First-principles data

compound  symmetry  system  theory  remark  result
AlGa7B16  P6/mmm  -  r²SCAN  doubtful: the cell and its end members may not have kept one structure  AlB2–GaB2 mixing energy (P6/mmm endmembers as reference) 6.591 meV/atom
KScTi2O6  C2/c  Ca substituting for Sc, 1 in 4  PBEsol  -  theoretical maximum bandgap in the neighbourhood of the Fermi energy 3.129 eV; theoretical HOMO-LUMO energy gap ΔEHL 0.237 eV
Ta2Nb4CN5  C2/m  -  PBEsol  -  lowest zone-centre optic mode frequency (negative when imaginary) 137.1 cm-1
K2Li2SnTe4  -  thin film exposing the (110) face, ~9 Å thick, indexed on the ordered crystal's axes, outermost Te replaced by S  HSE06  -  theoretical bandgap energy 2.39 eV
uranium trisilicide (USi3)  Pm-3m, no. 221  Lu_U, 1 out of 8  HSE06  -  electronic density of states near the Fermi level (within about 0.4 eV) 0.461 states/eV per atom
RhNiZn2  Fm-3m, no. 225  -  r²SCAN  -  a-axis lattice constant 5.854 Å; theoretical density 9.678 g/cc; avg. NN distance rNN 2.535 Å; shortest interatomic distance 2.535 Å
(10-10) CoSn8 surface  P-62m, no. 189  thickness t = 13.9 Å  HSE06  -  E_vac − EF 4.31 eV
(10-10) RhCu5 surface  R32, no. 155  thickness t = 6.4 Å  r²SCAN  -  electronic density of states near the Fermi level (within about 0.2 eV) 0.550 states/eV per atom
Hf2TiVN4  R-3m  (11-20) surface, 4.6 Å film  PBEsol  -  E_vac − EF 3.48 eV
NbOsSb  F-43m, no. 216  v_Os^{0}, supercell size: 24 atoms, reference: pure elements  LAK  doubtful: it includes the strain energy of another functional's geometry  energy of formation 3.63 eV
(010) CaZr5N6 surface  C2/m, no. 12  thickness t = 9.7 Å  r2SCAN+SOC  doubtful: it includes the strain energy of another functional's geometry  surface energy 3.20 J/m2
(100) YSc4N5 surface  C2/m, no. 12  thickness t = 13.9 Å  PBEsol  -  ionization potential 3.85 eV
KLiS  P4/nmm  (100) surface, 4.3 Å film  LDA  doubtful: it includes the strain energy of another functional's geometry  surface energy 0.53 J/m2
AgNCO  P21/m  Co substituting for Ag, 1 in 8  N12  -  total spin moment per cell 2 Bohr magnetons; largest single-site spin moment (m_max) 1.847 Bohr magnetons
Y3AuAl3Si2  P31m  neutral Al vacancy, 54-atom cell  PBEsol  -  electronic density of states near the Fermi level (within about 0.4 eV) 0.441 states/eV per atom
(100) SrCuZnGe2 surface  P4/nmm, no. 129  thickness t = 6.4 Å  LDA  doubtful  electronic density of states near the Fermi level (within about 0.2 eV) 0.478 states/eV per atom